quadruple perovskite PrCu3Mn4O12 (Im-3); r2SCAN+U; O 2p orbital occupancy per atom: 5.0; centre of gravity of the occupied O 2p states with respect to the Fermi energy: -4.05 eV
C14H10Br2Cu2N4 (C2/c); r2SCAN+rVV10; C44: 7.4 GPa; C55: 7.6 GPa; C66: 4.1 GPa; C15: -4.2 GPa; C25: -2.2 GPa; C35: -11.2 GPa